[rev-vdW-DF2] elementary step CH3CH(CH2)CH3* + * → CH3C(CH2)CH3* + H* on θ-CuAl2(001) with Al termination (remark: not checked against measurements): reaction energy with each species adsorbed separately = 0.27 eV
[RPBE] O diffusion along the Σ9 (114)[1-10] symmetric tilt grain boundary in fcc Rh (remark: the same calculation in r2SCAN missed its lab check): interstitial O migration energy along [1-10] = 0.89 eV, interstitial O migration energy along [22-1] = 1.68 eV
[optB88-vdW//rev-vdW-DF2] SiH3CH3 on the (110) surface of tungsten (remark: the same calculation in rev-vdW-DF2 missed its lab check): adsorption energy E_ads (negative = bound) = -2.62 eV, formation energy relative to CH4(g), SiH4(g) and H2(g) = -2.37 eV
[binary-encounter-Bethe (BEB) theory on Hartree-Fock orbitals with an ωB97M-V threshold] gaseous GaH2(SiMe3), name: dihydrido(trimethylsilyl)gallium (remark: not checked against measurements): maximum total electron ionization cross section σ_max = 16.0 Å², electron impact energy at maximum σ_ion = 69 eV
[rev-vdW-DF2] adsorbed CH3NC on Sc–Si-terminated ScSi(010) (lattice constants ordered c < a < b) (remark: this method missed its lab check): formation energy relative to CH4(g), NH3(g) and H2(g) = 2.16 eV
[PBEsol] coherent epitaxial Ni film on Pt(100) (remark: the same calculation in r2SCAN+rVV10 missed its lab check on wetting): differential formation energy per atom of monolayer 1, unstrained bulk metal reference (wetting if negative) = 0.08 eV, formation energy per atom of monolayer 2 relative to the unstrained bulk metal = 0.16 eV, formation energy per atom of monolayer 3 relative to the unstrained bulk metal = 0.12 eV, change in surface free energy from the first ML at 0 K, with the metal chemical potential set to the bulk metal = 0.17 J/m², per-atom atomization energy of the first adsorbed monolayer, to free atoms and the bare substrate = 5.38 eV, ΔE_bury per atom (first ML beneath one substrate layer) = -0.33 eV
[r²SCAN+rVV10] clean (110) facet of Mo, reaction CF3C2H4SH → C3H4F3S* + H* (by S-H scission), 1.12 nm² cell (remark: this method missed its lab check on barriers): ΔE‡ (from the adsorbed state) = 0.18 eV, ETS relative to the separated reactants = -1.73 eV
[optB88-vdW//rev-vdW-DF2] CH2CO* dissociation into CH2* and CO* on Ir(111) (remark: the same calculation in rev-vdW-DF2 missed its lab check): activation barrier relative to the adsorbed reactant = 0.48 eV, transition-state level on the energy profile, with the gas-phase reactant as zero = -1.27 eV
[r²SCAN+rVV10//rev-vdW-DF2] *Sc(C2H5)I2 + *H → *ScI2 + *C2H6 on the mixed Al/Sc-terminated Al3Sc(111) surface (remark: this method puts whole depositions too far uphill): reaction energy with each species adsorbed separately = 0.12 eV
[PBE0-D4//rev-vdW-DF2] solid Ni(C4H7N2O2)2 (C4H7N2O2 has SMILES CC(=N[O-])C(C)=NO), molecular crystal, space group C2/c (remark: the same calculation in rev-vdW-DF2 missed its lab check on differences between like compounds; melting and decomposition are ignored; this method overstates metal-organics' vapor pressures, on average over tenfold; the crystal has an imaginary mode): common logarithm of the equilibrium vapor pressure in Pa at 25 °C = -7.0, common logarithm of the equilibrium vapor pressure in Pa at 200 °C = 1.6, common logarithm of the equilibrium vapor pressure in Pa at 250 °C = 3.0, common logarithm of the equilibrium vapor pressure in Pa at 300 °C = 4.1, sublimation point at 1 Torr = 491 K
[RPBE] the Σ17 (410)[001] symmetric tilt grain boundary in fcc Al (remark: the same calculation in r2SCAN missed its lab check): γGB = 0.495 J/m²
[HISS] •Si≡Si_3 centre near the interface of Si(001)/SiO2/HfO2, 0.4 Å into the Si from interface 1, the upper (001) face of Si against SiO2, total charge 0, reaction: Si-H → bare Si + H in a nearby bond (remark: one path at one site in one model; the same calculation in HSE06 missed its lab check): activation barrier in the forward direction = 2.80 eV
[LAK ΔSCF on r²SCAN geometries] amorphous mixed oxide of indium, gallium and zinc in the atomic proportions 1:1:2, O atom (neighbours Zn at 1.88 Å (which has 3 O), Zn at 1.93 Å (5 O), Zn at 1.94 Å (4 O); 3.32 Å from the defect) at an O vacancy (charge 0; the missing O was bonded to 2 In and 2 Zn; nearest metals Zn at 1.7 Å, In at 2.0 Å, In at 2.1 Å, Zn at 2.4 Å and In at 3.2 Å) (remark: not checked against measurements; a learned potential made the glass): core-electron binding energy shift ΔCEBE of O 1s from the O mean in the defect-free film = -1.17 eV
[PBE0-D3(BJ)] gas-phase reaction SiH3(vinyl) → SiH4 + C2H2: magnitude of the imaginary vibrational frequency at the first-order saddle point = 892 cm-1, length of the C-H bond being cleaved at the first-order saddle point = 1.432 Å, length of the Si-C bond being cleaved at the first-order saddle point = 2.425 Å, Si-H distance of the forming bond at the TS = 1.583 Å
[scalar-relativistic LDA] Ge + Ir system (two neutral atoms in free space), lowest electronic state found, relative to the separate atoms (remark: not checked against measurements; lacks spin-orbit coupling, which matters here): energy relative to the separated atoms at R = 1 Å = 182.8 eV, energy relative to the separated atoms at R = 1.1 Å = 112.8 eV, energy relative to the separated atoms at R = 1.2 Å = 68.36 eV, energy relative to the separated atoms at R = 1.3 Å = 40.41 eV, energy relative to the separated atoms at R = 1.4 Å = 22.64 eV, energy relative to the separated atoms at R = 1.5 Å = 11.29 eV
[r²SCAN] InGaZnO4 quenched into the amorphous state at 3 K ps⁻¹, O atom (neighbours Ga at 1.86 Å (which has 5 O), In at 2.10 Å (5 O), In at 2.10 Å (5 O); 2.57 Å from the defect) at an O vacancy (charge 0; the missing O was bonded to 3 In and 1 Zn; nearest metals In at 1.4 Å, In at 2.0 Å, In at 2.7 Å, Zn at 2.7 Å and Ga at 3.1 Å) (remark: not checked against measurements; a learned potential made the glass; it may ionize in a larger cell; with the core hole its sign may differ): initial-state chemical shift of the O 1s binding energy from its mean in the defect-free film = -0.19 eV, O 1s binding energy shift in the initial-state approximation, relative to the same atom without the defect = 0.42 eV
[harmonic transition-state theory on optB88-vdW//rev-vdW-DF2] reaction CH2NH2* → CHNH2* + H* on Si-terminated ZrSi2(021) (axes c < a < b) (remark: the same calculation in rev-vdW-DF2 missed its lab check on barriers): log10(k1/s⁻¹), forward step, T = 200 °C = 0.7, log10(k1/s⁻¹), forward step, T = 300 °C = 2.8, log10(k1/s⁻¹), forward step, T = 400 °C = 4.3, base-10 logarithm of the per-site reverse rate constant in s⁻¹ at 300 °C and unit coverages = 4.3
[HSE06] anti-NiAs-type RhB, r2SCAN structure: average Fermi velocity = 9.86 ×10⁵ m/s
[ωB97M-V//ωB97X-D3(BJ)] the gas-phase dissociation BClBr⁻ → BBr⁻ + Cl (remark: not checked against measurements): dissociation energy at 0 K = 4.92 eV
[HSE06 ΔSCF on r²SCAN+rVV10 geometries] α-cristobalite SiO2(101) slab with single (Q3) silanols at a coverage of 4.9 nm⁻², C atom (in C13H17HfO4; bonded to H, O and 2 C) of the adsorbed product of the step O-Hf(MeCp)2(OMe)* + O3 → O-Hf(MeCp)(OMe)(MeCpO3)* (earlier: Hf(MeCp)2Me(OMe) binds at O-H and loses Me as CH4), coverage 0.61 per nm² (remark: not checked against measurements; the product may have lower forms): core-level C 1s binding-energy shift (relative to C bonded to H, 2 C and Hf in gaseous Hf(MeCp)2Me(OMe), 1.42, 1.42 and 2.50 Å from its heavy neighbours) = 2.09 eV
[r²SCAN ΔSCF on r²SCAN+rVV10 geometries] bare C54-TiSi2(001), surface Si atom (bonded to 4 Ti and 3 Si, and to Ga of the adsorbate; level with the adsorbate-free surface's top heavy atom) beside reacted GaMe3 (split into C2H6Ga (on Si and Ti) and CH3 (on Si and Ti)), coverage 0.64 per nm² (remark: its lab check passed, but had no case like this; the thin slab distorts; the surface is metastable, as it has a lower form; other products may be lower): Fermi-referenced Si 2p3/2 XPS binding energy calibrated to a single measured peak = 98.99 eV, Si 2p3/2 core-level shift with respect to the substrate line = 0.01 eV, initial-state component of the Si 2p3/2 binding energy shift with respect to the substrate line = 0.09 eV, final-state contribution to the Si 2p3/2 core-level shift relative to the substrate peak = -0.08 eV
[transition-state theory on optB88-vdW//r²SCAN+rVV10] a-Si3N4 with 4.3 NH2/nm² and 4.3 NH/nm², reaction [C4H10N]H* + HfCp(NMe2)3 → [C4H10N]Hf(C5H5)(NMe2)2* + HNMe2 (HfCp(NMe2)3 = (cyclopentadienyl)tris(dimethylamido)hafnium) at a full inhibitor layer of butylamine (bound by BuNH2 → C4H11N*; 1.7 per nm²), 1.16 nm² cell, gas at 10 Pa (remark: not checked against measurements; a product has no bond to the surface, and might desorb; an unconfirmed saddle; its edge-sharing tetrahedra may be unusually reactive; one patch of a glass that a learned potential made; other bonds change too; the slab has a lower form; with estimated vibrations): log10 of the site-normalized net reaction rate in s⁻¹ at 150 °C, with competing channels neglected = 0.1, log10 of the site-normalized net reaction rate in s⁻¹ at 250 °C, with competing channels neglected = -0.5, log10 of the site-normalized net reaction rate in s⁻¹ at 350 °C, with competing channels neglected = -0.9
[r²SCAN+rVV10//rev-vdW-DF2] H adatom on the Ru(0001) surface with an initial CN areal density of 2.5 nm⁻², 1.59 nm² cell (remark: the same calculation in rev-vdW-DF2 missed its lab check on clean surfaces; the clean surface's cell may differ in width): change in adsorbate binding energy from the clean surface (positive = weakened, negative = strengthened) = 0.04 eV
[ωB97M(2)//PBE0-D3(BJ)] gas-phase reaction Rh(MeCp)(C2H4)2 + NH3 → Rh(NH2)(C2H4)2 + MeCpH (remark: not checked against measurements): reaction enthalpy at 298 K = 236.9 kJ mol⁻¹